Computed values

At the DFT (PBEsol) level, L12 Ir$_{3}$Ti shows an electrical resistivity at 300 K of 11 μΩ-cm.
According to DFT (PBEsol), CaCd3 (Pm-3m) (remark: doubtful) has an electrical resistivity at 300 K of 17 μΩ-cm.
As measured, Cd (P63/mmc) has a resistivity of 6.8 μΩ cm (hcp). At the r2SCAN meta-GGA level, hcp cadmium (P6$_{3}$/mmc) shows an electrical resistivity at 300 K of 11 μΩ-cm.
According to r2SCAN meta-GGA, ZrTi2Al4 (I4/mmm) has an electrical resistivity at 300 K of 30 μΩ-cm.
At the DFT (PBEsol) level, WTi2C2Si (P63/mmc) shows an electrical resistivity at 300 K of 25 μΩ-cm.
At the r2SCAN meta-GGA level, TiPtZn (P4mm) shows an electrical resistivity at 300 K of 40 μΩ-cm.
At the r2SCAN meta-GGA level, AuCa$_{2}$In$_{3}$ (Cm) shows an electrical resistivity at 300 K of 25 μΩ-cm.
According to r2SCAN meta-GGA, Al$_{3}$Cu$_{2}$Ta (P4/mmm) has an electrical resistivity at 300 K of 24 μΩ-cm.
According to DFT (PBEsol), GaRuZn (Pmmm) (at the lattice parameters of MgRuGa) has an electrical resistivity at 300 K of 10 μΩ-cm.
At the r2SCAN meta-GGA level, Al$_{5}$Rh$_{3}$ (P4mm) shows an electrical resistivity at 300 K of 13 μΩ-cm.
According to r2SCAN meta-GGA, B$_{4}$ScTi (P6/mmm) (2/2 SL) has an electrical resistivity at 300 K of 11 μΩ-cm.
At the DFT (PBEsol) level, AgHf$_{2}$V$_{3}$ (R$\bar{3}$m) (remark: doubtful) shows an electrical resistivity at 300 K of 82 μΩ-cm.
At the DFT (PBEsol) level, WRuSi2 (P-6m2) shows an electrical resistivity at 300 K of 26 μΩ-cm.
At the DFT (PBEsol) level, B$_{6}$Hf$_{2}$Ti (P6/mmm) (at the lattice parameters of ScHf$_{2}$B$_{6}$) shows an electrical resistivity at 300 K of 7 μΩ-cm.
At the DFT (PBEsol) level, AsNi$_{5}$Zr (P4/mmm) shows an electrical resistivity at 300 K of 36 μΩ-cm.
At the r2SCAN meta-GGA level, NbSbSi (P4/nmm) shows an electrical resistivity at 300 K of 19 μΩ-cm.
According to r2SCAN meta-GGA, TaNb2Ti2N5 (P3m1) has an electrical resistivity at 300 K of 65 μΩ-cm.
At the r2SCAN meta-GGA level, InLi$_{2}$Rh (F$\bar{4}$3m) (at the lattice parameters of Li$_{2}$AgIn) shows an electrical resistivity at 300 K of 11 μΩ-cm.
At the DFT (PBEsol) level, Ag$_{2}$AuSn (I$\bar{4}$m2) shows an electrical resistivity at 300 K of 10 μΩ-cm.
According to DFT (PBEsol), CuAg (P-6m2) has an electrical resistivity at 300 K of 3 μΩ-cm.
According to DFT (PBEsol), In$_{5}$LuRu (P4/mmm) has an electrical resistivity at 300 K of 19 μΩ-cm.
At the r2SCAN meta-GGA level, Hf2C (P-3m1) shows an electrical resistivity at 300 K of 26 μΩ-cm.
According to r2SCAN meta-GGA, BSi$_{2}$Ti$_{6}$ (P$\bar{6}$2m) has an electrical resistivity at 300 K of 27 μΩ-cm.
At the DFT (PBEsol) level, IrTa (Cmcm) shows an electrical resistivity at 300 K of 26 μΩ-cm.